Calculated properties

Crystal	Symmetry	Theory	Absorption of a small sphere in water (400 to 700 nm) [μm²/μm³]	Absorption of a small sphere in water (700 to 1350 nm) [μm²/μm³]
Sc3PTe2	C2/m, #12	r2SCAN meta-GGA	12	10
AlNiCu2	P4/mmm, #123	r2SCAN meta-GGA	20	5.6
Sc3RhIn2Al3	P-62m	r2SCAN meta-GGA	15	5.6
Pd7AlP2Te2	I4/mmm	r2SCAN meta-GGA	16	3.0
ordered BaAu2Ge0.5Si1.5	P-4m2, #115	r2SCAN meta-GGA	22	6.7
V3Te	Pm-3n, #223	r2SCAN meta-GGA	9.4	2.6
AgZr2	Cmcm, #63	r2SCAN meta-GGA	15	4.3
Ga2InAu3	P21/m, #11	r2SCAN meta-GGA	13	2.8